{"compound": "PtNiSi", "space_group": "P3m1", "method": "MACE-MPA-0 (machine-learned potential)", "isotropic shear modulus μ (Hill approximation) [GPa]": 45.39, "modulus of elasticity (Hill average) [GPa]": 124.8, "elastic stiffness coefficient c11 [GPa]": 266.8, "elastic stiffness coefficient c12 [GPa]": 166.1, "elastic stiffness coefficient c13 [GPa]": 134.7, "elastic stiffness coefficient c33 [GPa]": 166.1}